PtAl (P2₁3, no. 198), isolated 1.22 nm thick (100) slab, thickness 10 atomic layers, each face terminated by Al and Pt and cut 0.92 Å above the subsurface Al/Pt layer, ordered Cl adatoms on the top face only, areal density 4.2 nm⁻² by r2SCAN -> density of states at the Fermi energy per conductor atom 0.223 states/(eV atom)
bare AlN(101̄0) surface, ordered monolayer of the phosphonic acid C11H26NO3P (R-PO(OH)2 → RPO3H* + H*, R = 11-aminoundecyl, H* on a surface anion) by r²SCAN+rVV10 on rev-vdW-DF2 geometries (remark: not checked against measurements; a small difference, which magnifies errors; at one density or more, protons moved, so the layer isn't quite the equation's product) -> incremental reaction energy per added molecule (2.59 → 3.24 nm⁻², negative if exothermic) -8.1 eV
a-In-Ga-O (cation ratio In:Ga = 2:1), In atom (bonded to 6 O at 2.06 to 2.30 Å), sample 3, generated by quenching, no defect introduced by LAK on r²SCAN geometries (remark: such values missed their lab check, which had only other elements; a learned potential made the glass) -> C_Q(¹¹⁵In) -93 MHz
surface reaction BH₂Cl_ads → BH₂_ads + Cl_ads on single-crystal Rh(100) by rev-vdW-DF2 (remark: this method missed its lab check) -> intrinsic activation energy of the surface step, from the adsorbed reactant 0.02 eV, transition-state energy referenced to the vapor-phase reactant -2.17 eV
OH-terminated α-cristobalite SiO₂(101) with 4.9 single Si-OH groups per nm², band of the O-H stretch of weakly hydrogen-bonded OH bonded to Si (the higher in wavenumber of 2 such; 2 modes per cell) at the reacting site before the step Sn-O-H* + HfCl4 → Sn-O-HfCl3* + HCl (earlier: SnCl4 binds at O-H and loses Cl as HCl, then H2O replaces the grafted group's Cl with OH, releasing HCl (three times)), simulation cell of 1.6 nm² by r²SCAN+rVV10 (remark: not checked against measurements) -> IR band intensity per simulation cell (electric field along the surface normal) 18 km/mol
the gas-phase protolysis MgCp2 + HI → MgCpI + CpH by ωB97M-V//ωB97X-D3(BJ) (remark: this method missed its lab check on activation energies) -> ΔH‡(298 K) relative to separated reactants on the singlet surface 35.1 kJ mol⁻¹
Si₂H₆* dissociation to SiH₃SiH₂* + H* on the Ru/Si termination of CsCl-type RuSi(110), Si-precovered at 14.4 nm⁻², A = 0.97 nm² by rev-vdW-DF2 (remark: not checked against measurements; the surface itself rearranges) -> reaction energy for separately adsorbed reactants and products -0.46 eV
rutile TiO2 with 1 Zn for Ti and 2 Sb for Ti in 16 formula units, lowest arrangement found, stress-free, space group P1, the ideal rutile cell's axes a ≤ b by PBEsol on r²SCAN+rVV10 geometries (remark: not checked against measurements; the rutile cell can't hold a distortion that may lower it; its symmetry isn't settled) -> average zinc Born charge along a 2.61 e, mean Born charge of zinc in the b direction 2.61 e, average c-axis Born charge of zinc 2.62 e, average oxygen Born charge along a -2.84 e, mean Born charge of oxygen in the b direction -2.84 e, average c-axis Born charge of oxygen -3.41 e
NiSi (Pnma, no. 62), Pt_Ni–C_Ni pair (with C off-center), MnP-type lattice, 96-site supercell, 3.28 Å apart on sites 2.65 Å apart, with 1 host neighbour(s) in common, C next to 4 Si and 1 Ni by r2SCAN -> excess relaxation volume of the pair over the two separated defects combined 0.2 Å3, largest displacement among the host lattice atoms 0.63 Å, net Bader charge of platinum -1.72 e, nearest Pt–Si separation 2.33 Å, displacement of Pt from the ideal lattice site 0.06 Å, net Bader charge of carbon -2.52 e
amorphous indium gallium zinc oxide with an atomic ratio of In:Ga:Zn = 2:3:1, O atom (bonded to 1 In, 1 Ga and 1 Zn; to 2 In, 1 Ga and 1 Zn without the defect; 2.81 Å from the defect) at an O vacancy holding two H (charge 0; as two H on metals; the missing O was bonded to 1 In and 2 Ga; nearest metals Ga at 2.0 Å, In at 2.1 Å, Ga at 2.5 Å, In at 3.0 Å and Ga at 3.4 Å) by r2SCAN (remark: such values missed their lab check; a learned potential made the glass) -> ¹⁷O quadrupole coupling C_Q (eQV_zz/h) -3.29 MHz, electric field gradient asymmetry parameter 0.76
gaseous SiEtF2, name: ethyldifluorosilicon by G0W0@ωB97X-D3(BJ)//ωB97X-D3(BJ) (remark: not checked against measurements) -> IE of occupied level 1, numbered from the top with degenerate levels merged 9.0 eV, IE of occupied level 2, numbered from the top with degenerate levels merged 12.1 eV, IE of occupied level 3, numbered from the top with degenerate levels merged 12.7 eV, IE of occupied level 4, numbered from the top with degenerate levels merged 13.3 eV, IE of occupied level 5, numbered from the top with degenerate levels merged 13.8 eV, IE of occupied level 6, numbered from the top with degenerate levels merged 15.1 eV
model 2 of the amorphous SiO₂/amorphous InGaZnO₄ heterostructure, Si atom (bonded to 4 O at 1.60 to 1.64 Å; 2.8 Å from the defect's centre; 3.6 Å into the amorphous SiO2 from the interface) at an O vacancy (charge 0; 2.9 Å into the amorphous SiO2 from the interface) in a stack by r²SCAN ΔSCF on HSE06 geometries (remark: atoms' shifts narrowly missed their lab check; one small model of the interface; includes a wider rearrangement of the stack; atoms move off their sites; the carrier is trapped on other atoms nearby; the frozen core made Si's shifts 12% too large in test molecules) -> Si 2p BE shift vs. the same atom without the defect -0.12 eV
surface step ZrF₂* + H* → ZrF* + HF* on the Al-terminated (110) surface of D0_23 ZrAl₃ by harmonic transition-state theory on r²SCAN+rVV10//rev-vdW-DF2 (remark: the same calculation in rev-vdW-DF2 missed its lab check on barriers; the saddle is only one stage's, and another may be higher; DFT didn't follow the whole path) -> common logarithm of the rate constant of the forward reaction in s⁻¹ per site, at 200 °C and unit coverages -11.8, common logarithm of the rate constant of the forward reaction in s⁻¹ per site, at 300 °C and unit coverages -7.3, common logarithm of the rate constant of the forward reaction in s⁻¹ per site, at 400 °C and unit coverages -4.2, log10 of the backward rate constant in site⁻¹ s⁻¹ at 300 °C and unit coverages 11.4
hydrogen interstitial defect in amorphous In-Al-Zn oxide of metal composition In:Al:Zn = 3:1:2, electron chemical potential at the CBM, ½H₂ as the reservoir by HSE06 (remark: a learned potential made the glass; not checked against measurements) -> std. dev. over samples of E_f at the most stable site, charge +1 0.13 eV, inter-sample SD of ΔEf at the energetically preferred site in the -1 charge state (only the hydride included in the -1 state) 0.09 eV
SiGe (F-43m) at a substitutional O doping level of 3.7×10²⁰ cm⁻³ (Ge-site dopant fraction x = 1.56%), ordered alloy, periodic array of neutral dopants, at the undoped r2SCAN lattice, site symmetry mm2, no spin-orbit coupling by TASK on r²SCAN geometries (remark: not checked against measurements; one dopant per cell can't show mixed charge states) -> number of itinerant carriers in the host bands per dopant 0.00
rutile MgF2 (P42/mnm), interstitial Au by HSE06 (remark: a further charge may be stable; a lower state may be missing; the carriers may be the host's own; a charge may not be stable; the guest may have taken a host atom's site; this method missed its lab check) -> highest stable charge state 3 e
amorphous indium gallium zinc oxide with an atomic ratio of In:Ga:Zn = 1:3:6, O atom (bonded to 1 In, 2 Ga and 1 Zn at 1.90 to 2.24 Å), sample 5, generated by quenching, no defect introduced by r²SCAN with semicore states (remark: such values missed their lab check; a learned potential made the glass) -> ¹⁷O quadrupole coupling C_Q (eQV_zz/h) 1.93 MHz
reaction Mo(CH₃NCH₂)* → Mo* + CH₃NCH₂* on Si-terminated Mo₅Si₃(110) by RPBE//rev-vdW-DF2 -> intrinsic activation energy of the surface step, from the adsorbed reactant 1.52 eV
oxygen vacancy with incorporated nitrogen near the interface between amorphous Al₂O₃ and the amorphous InGaZn₄O₇ beneath it, within non-crystalline InGaZn₄O₇, 6.4 Å from interface no. 1 by HSE06 (remark: one site in one model; this method missed its lab check) -> one third of the trace of the 14N hyperfine tensor A, atom with the most spin, charge state +4 51.7 MHz
monoclinic HfO₂, pair made of a Sc-on-Hf substitution and an interstitial H atom, charge state 0 by r2SCAN -> net Bader charge of one oxygen atom located 1.3 Å from the centre of the defect -1.36 e, net Bader charge of one oxygen atom located 1.6 Å from the centre of the defect -1.31 e, net Bader charge of one oxygen atom located 2.2 Å from the centre of the defect -1.29 e, net Bader charge of one oxygen atom located 2.5 Å from the centre of the defect -1.35 e, net Bader charge of one oxygen atom located 2.8 Å from the centre of the defect -1.35 e, net Bader charge of one hafnium atom located 2.9 Å from the centre of the defect 2.65 e
Ge(100)-(2×1), with one SH and one H on each dimer, and every SH on the same side of the row, etch step (*Ge)2(*GeH)Ge(SH) + H2O(g) → (*Ge)2(*GeH)Ge(OH) + H2S(g) (H2O replacing SH), at a site where one Ge atom starts bonded to S at 2.26, Ge at 2.45, Ge at 2.46, Ge at 2.50 Å, 1.28 nm² cell by transition-state theory on RPBE//r²SCAN+rVV10 (remark: r2SCAN+rVV10 missed its lab check on barriers) -> log10(rate/s⁻¹) per free site, from the gas at 1 Torr and 25 °C -20.5, log10(rate/s⁻¹) per free site, from the gas at 1 Torr and 250 °C -10.9, log10(rate/s⁻¹) per free site, from the gas at 1 Torr and 600 °C -5.7
θ-Al₂O₃ (C2/m, no. 12), pair made of a N-on-O substitution and a Si-on-Al substitution, ground-state configuration in each charge state by HSE06 (remark: the pair may not be bound; not checked against measurements) -> lowest principal elastic dipole moment at charge +2 and EF = Ev (positive sign: defect expands the lattice) -11.8 eV, intermediate principal component of the defect elastic dipole in charge state +2, Fermi energy at the valence-band maximum, positive for a defect that expands the host 5.6 eV, maximum eigenvalue of the elastic dipole tensor Pij for q = +2 and EF = E_VBM (positive = expansive) 10.7 eV
one Si atom on free-standing monolayer h-BN with a 21.8° tilt boundary of pentagons and heptagons, with B-B bonds, the relaxed defect's two sides differ, and one is called the upper, where it lands from below by r²SCAN+rVV10 -> total spin magnetic moment 0.00 μB
amorphous In-Ga-Zn oxide (In:Ga:Zn = 3:1:1), O atom (bonded to 3 In and 1 Zn; 3.85 Å from the defect) at interstitial H (charge +1; as a hydroxyl; nearest metals In at 2.3 Å, In at 2.6 Å, In at 2.7 Å, In at 2.9 Å and In at 3.3 Å) by HSE06 on r²SCAN geometries (remark: such values missed their lab check; a learned potential made the glass; includes a lasting rearrangement of the glass) -> ¹⁷O quadrupole coupling C_Q (eQV_zz/h) -1.47 MHz
a-HfAl₂O₅, one Kr atom, lowest-energy solute site in one amorphous cell, centred 0.64 Å from the nearest atom of the solute-free host, minimum solute–host separation r(Kr–Al) = 2.62 Å by PBE0-D3(BJ) on r²SCAN+rVV10 geometries (remark: not checked against measurements; a learned potential made the glass; bonds of the glass change) -> binding energy of the dissolved species in the host (free gas as zero, negative if bound) 1.65 eV
a-Ga-Zn-O (cation ratio Ga:Zn = 5:1), O atom (bonded to 2 Ga and 1 Zn; 3.74 Å from the defect) at an O vacancy holding one H (charge -1; as H on metal; the missing O was bonded to 3 Ga; nearest metals Ga at 1.9 Å, Ga at 2.0 Å, Ga at 2.5 Å, Ga at 2.9 Å and Zn at 3.0 Å) by LAK on r²SCAN geometries (remark: such values missed their lab check; a learned potential made the glass; metals trap two of the electrons; includes a lasting rearrangement of the glass) -> ¹⁷O quadrupole coupling C_Q (eQV_zz/h) 4.29 MHz
monoclinic Ga₂O₃, Ir-on-Ga substitution, ground-state configuration in each charge state by r2SCAN (remark: the supercell may bias an open shell's anisotropy; not checked against measurements) -> dΔE_f/dε for (001) in-plane biaxial strain (positive in tension), q = +1, εF = 0 at the VBM -50 meV/%, first derivative of the defect formation energy with respect to tensile strain, [100] uniaxial stress, q = +1, Fermi level pinned at the top of the valence band 7 meV/%
the reaction Ru(dmbd)(CO)3* + O* → Ru(CO)3* + CH3C(CH2)C(CH3)CH2O* on Ru(10-15), dmbd: 2,3-dimethylbutadiene by rev-vdW-DF2 (remark: this method missed its lab check; the barrier may be far too high, as the path may not begin at the reactant's lowest pose) -> ETS − EIS, with the reactants adsorbed separately as the initial state 1.91 eV
diamond cubic Si (Fd-3m), Bi on Si's site next to Te on Si's site, net spin 1 μB at charge +2 and 0 μB at charge +1 by HSE06 (remark: one charge is never the lowest (negative U); it has rearranged away from the named sites; the pair isn't bound at some charges; one vibration describes it poorly; such barriers missed their lab check, and real ones can be far lower) -> classical barrier for hole capture at charge state +1 (configuration-coordinate diagram) 0.11 eV, ΔEb for h⁺ capture (Marcus), initial charge state +1 0.09 eV
gaseous MnCp(CO)2(NH3), name: amminedicarbonyl(cyclopentadienyl)manganese by ωB97M-V//ωB97X-D3(BJ) -> cation relaxation energy (E_relaxed − E_neutral geometry) -0.35 eV
β-Si3N4(0001) with 6.0 OH and 6.0 NH per nm², after adsorbing 0.7 HF per nm², 1.50 nm² cell by r²SCAN+rVV10 (remark: from a provisional projection; the starting surface has a lower form) -> arithmetic mean of the H-O ICOHP over added H atoms bonded to 1 O -9.26 eV, mean H-O bond order (ICOBI) for added H bonded to 1 O 0.74
[Ce(CO₃)(H₂O)₇]⁺(aq), capped square antiprismatic, doublet, ligand bound by 2 O; ligand, in any protonation state: carbonate by B3LYP-D4/C-PCM with no outer waters -> harmonic frequency of the highest-energy normal mode 3842 1/cm